First-principles data

RuNbZr3 (R3m) by PBEsol -> computed band-gap energy 0.00 eV
(100)-oriented Al3Ru4W surface (I4/mmm), film thickness 10.6 Å by HSE06 -> computed band-gap energy 0.00 eV
(11-20)-oriented Y3C2 surface (R-3m), film thickness 3.6 Å by vdW-DF3-opt2 -> computed band-gap energy 0.00 eV
Ir4Rh (R-3m) by HSE06 -> computed band-gap energy 0.00 eV